First-principles data

r2SCAN gives the (100) surface plane of SrCaGe in Pnma an ionization energy of 2.2 eV.
r2SCAN+U predicts that the (100) surface plane of Fe$_2$O$_2$(TeO$_3$) in P2$_1$/c has an ionization energy of 6.2 eV.
r2SCAN gives the (111) surface plane of LaAuO$_3$ in C2/m an ionization energy of 5.8 eV.
r2SCAN gives the (112) surface plane of ordered Mg$_{0.5}$Cd$_{0.5}$Se in P-4m2 an ionization energy of 6.3 eV.
r2SCAN+rVV10 gives the (111) surface of CaC2-III in C2/m an ionization energy of 5.4 eV.
r2SCAN gives the (010) surface of Lu2Se3 in Fddd an ionization energy of 5.5 eV.
r2SCAN predicts that the (10-10) surface plane of ordered AgGa$_{0.5}$Al$_{0.5}$O$_2$ in P-3m1 has an ionization energy of 5.5 eV.
r2SCAN+rVV10 gives the (100) surface plane of ScAsS in Pnma an ionization energy of 5.8 eV.
r2SCAN gives the (010) surface of Ag2Mo2O7 in P-1 an ionization energy of 7.3 eV.
r2SCAN gives the (121) surface of AgCdVO4 in Pnma an ionization energy of 6.4 eV.
r2SCAN+rVV10 predicts that the (0001) surface plane of 2H-WSe$_2$ has an ionization energy of 5.2 eV. Experiment gives the (0001) surface of WSe2 (P63/mmc) an ionisation energy of 5.3 eV ((0001) face, photoemission).
r2SCAN+rVV10 gives the (100) surface plane of orthorhombic LaLuO$_3$ an ionization energy of 5.5 eV.
r2SCAN+rVV10 predicts that the (001) surface plane of Sn$_3$S$_4$ in C2/m has an ionization energy of 5.4 eV.
r2SCAN+rVV10 gives the (001) surface plane of Bi$_3$B$_5$O$_{12}$ in Pnma an ionization energy of 8.3 eV.
r2SCAN+rVV10 gives the (110) surface plane of Al$_2$MoO$_6$ in P4$_2$/mnm an ionization energy of 7.5 eV.
r2SCAN gives the (100) surface plane of ZnBe$_2$S$_3$ in Cmc2$_1$ an ionization energy of 6.9 eV.
r2SCAN+rVV10 gives the (131) surface plane of Ca$_5$ZnO$_6$ in C2/m an ionization energy of 4.4 eV.
r2SCAN+rVV10 predicts that the (01-15) surface plane of rhombohedral Bi$_2$Se$_3$ has an ionization energy of 4.9 eV.
r2SCAN predicts that the (100) surface plane of orthorhombic LaRhO$_3$ has an ionization energy of 4.3 eV.
r2SCAN+U+rVV10 predicts that the (001) surface plane of ZnAu$_2$O$_4$ in I4$_1$/amd has an ionization energy of 6.5 eV.
r2SCAN predicts that the (110) surface of Ca2LaSnN in P4/mmm has an ionization energy of 2.1 eV.
r2SCAN+rVV10 predicts that the (001) surface plane of CuIn$_2$PSe$_2$ in I-4m2 has an ionization energy of 5.1 eV.
r2SCAN+U gives the (001) surface plane of ZnNiGeO$_4$ in P4$_1$22 an ionization energy of 5.9 eV.
r2SCAN gives the (11-20) surface plane of HgGaSbTe in R3m an ionization energy of 4.9 eV.
r2SCAN+rVV10 gives the (0001) surface plane of MoTeSe in P-3m1 an ionization energy of 5.7 eV.
r2SCAN gives the (110) surface plane of Ga$_2$GeO$_5$ in Pnnm an ionization energy of 7.9 eV.
r2SCAN gives the (100) surface plane of CaSc$_2$S$_4$ in Pnma an ionization energy of 5.4 eV.
r2SCAN gives the (311) surface of BiMg2O4 in Fd-3m an ionization energy of 4.7 eV.
r2SCAN+rVV10 gives the (100) surface plane of In$_2$AlN$_3$ in Cmc2$_1$ an ionization energy of 5.3 eV.
r2SCAN+rVV10 predicts that the (100) surface plane of Hg$_2$CdTe$_2$S in Cmc2$_1$ has an ionization energy of 5.5 eV.
r2SCAN+rVV10 predicts that the (010) surface plane of Ba$_2$LaBiO$_6$ in C2/m has an ionization energy of 4.5 eV.
r2SCAN gives the (130) surface plane of Ga$_2$Te$_3$ in Imm2 an ionization energy of 5.6 eV.